Task: estimate the r²SCAN+D3(BJ) result for Al2 Cl2 S1 Se1 (Pm, No. 6) (+1.2% uniaxial strain along [010]).
Answer: optical absorption threshold at 10 per micron 4.947 eV, 589 nm reflectivity 12.15 %, real refractive index (589 nm) 2.070, k at 589 nm 0.000, real refractive index (193 nm) 2.666 and k at 193 nm 1.629